With r²SCAN, we obtain for an extra Ba atom in amorphous Si2N2O (charge 0, mean over cells' lowest sites) (remark: not checked against measurements; a learned potential made the glass; the guest binds to a flaw of the glass in some cells) a solution energy (against bulk Ba) of -2.02 eV and a solution energy (against a free Ba atom) of -4.04 eV.
With r²SCAN, we obtain for an In atom (bonded to 5 O; 3.74 Å from the defect) at interstitial H (charge -1; as a hydroxyl; nearest metals Zn at 2.4 Å, Zn at 2.5 Å, In at 2.7 Å, In at 2.9 Å and In at 3.0 Å) in a-In–Ga–Zn–O with cation ratio In:Ga:Zn = 2:1:2 (remark: such values missed their lab check, which had only other elements; a learned potential made the glass; it may ionize in a larger cell; metals trap two of the electrons, and in HSE06 such forms are almost never as stable as charge +1; includes a lasting rearrangement of the glass) a quadrupole coupling C_Q of ¹¹⁵In of 248 MHz and a field-gradient asymmetry η of 0.46.
With LAK on r²SCAN geometries, we obtain for an O atom (neighbours Ga at 1.84 Å (which has 4 O), Ga at 1.87 Å (3 O), Zn at 1.95 Å (4 O); 2.62 Å from the defect) at an O vacancy holding two H (charge 0; as two H on metals; the missing O was bonded to 2 Ga and 1 Zn; nearest metals Ga at 1.7 Å, Ga at 1.9 Å, Zn at 2.0 Å, Zn at 3.0 Å and Ga at 3.1 Å) in a-GaZnO (Ga:Zn = 2:1) (remark: such values missed their lab check; a learned potential made the glass) a quadrupole coupling C_Q of ¹⁷O of 4.88 MHz and a field-gradient asymmetry η of 0.68.
Calculations on MoF₅_ads + Si_ads → MoF₄_ads + SiF_ads on the tetragonal MoSi₂(110) surface terminated by both Mo and Si with harmonic transition-state theory on rev-vdW-DF2 (remark: this method missed its lab check on barriers; a much lower path may exist) yield a log10 of the forward rate constant in s⁻¹ (200 °C, per site at unit coverages) of 0.9, a log10 of the forward rate constant in s⁻¹ (300 °C, per site at unit coverages) of 3.0, a log10 of the forward rate constant in s⁻¹ (400 °C, per site at unit coverages) of 4.5 and a log10 of the backward rate constant in s⁻¹ (300 °C, per site at unit coverages) of -4.3.